Simulation summary

Be1 Cd1 Se2 [Cm], at p = 0.5 GPa
functional: DFT (PBEsol)
lowest Γ-point phonon frequency excluding acoustic modes (imaginary reported as negative): 37.34 cm^-1
mean high-frequency relative permittivity: 7.020
long-wavelength index of refraction (isotropic average): 2.650

Pb3 Si4 [R-3m]
functional: DFT (PBEsol)
mean atomic volume: 28.0 A^3/atom